Crystal  Symmetry  System  Method  Remark  Result
HfNbSn  I4/mmm, No. 139  (001) face, t_film = 7.6 Å  PET-OMAD-S (machine-learned potential)  -  specific surface energy 1.0 J/m²
Hf6CuTe2  P-62m, No. 189  (10-10) face, t_film = 13.0 Å  r2SCAN+D3(BJ)-ATM  -  work function 3.7 eV
HgAlGaTe2Se2  P1, No. 1  -  hybrid DFT (HSE06)  -  computed Eg 1.9 eV
CsCuBr3  I4/mmm, No. 139  V_Br[0] (site 1 of 2), 30 atoms per supercell  DFT (r2SCAN)  -  avg. 1NN radial relaxation around the defect (+ outward, − inward) 0.232 Å; largest displacement magnitude among host-lattice atoms 0.319 Å
BaAu2P4  Fddd, No. 70  (100) face, t_film = 4.9 Å  mTASK  -  ionization energy 3.5 eV
LuMoO4  C2/c, No. 15  Zr_Lu, 1 out of 4  DFT (PBEsol)  -  DOS within ~0.4 eV of EF 0.307 states/eV per atom; spin polarization near the Fermi level 63.74 %; total magnetic moment per cell 4.841 μB; largest atomic spin magnetic moment 0.585 μB
Sr2ZrTiO6  C2/m, No. 12  Ti_Sr[0], 30-atom supercell, elemental reference states  DFT (PBEsol)  -  formation enthalpy 3.5 eV
InAl3As2P2  Pmm2, No. 25  -  PET-OMat-S (machine-learned potential)  -  bulk modulus 69 GPa
MgHg2SSe2  Cmc21, No. 36  (100) face, t_film = 12.7 Å  DFT-LDA  -  electron affinity (EA) 4.9 eV
zinc-blende InSb  F-43m  N substituting for Sb, 1 in 16  DFT (PBEsol)  -  computed ε(lowest unoccupied) − ε(highest occupied) 0.000 eV
AgIBr2  C2/m, No. 12  -  PBEsol+D3(BJ)  doubtful: the gap is so narrow that the bands may be crossed or inverted  computed Eg 0.1 eV
CsLiCu2Br4  I222, No. 23  -  hybrid DFT (HSE06)  -  computed maximum gap around the Fermi energy 3.719 eV; computed ε(lowest unoccupied) − ε(highest occupied) 3.719 eV